{"formula": "tetragonal germanium oxide", "case": "Co_Ge, charge 0, spin 1/2, about D2h symmetry, nucleus: Co with 6 O at 1.87 Å, part of the defect and with the most spin", "xc": "PBEsol on HSE06 geometries", "remark": "not checked against measurements", "e²Qq/h (⁵⁹Co) [MHz]": -113}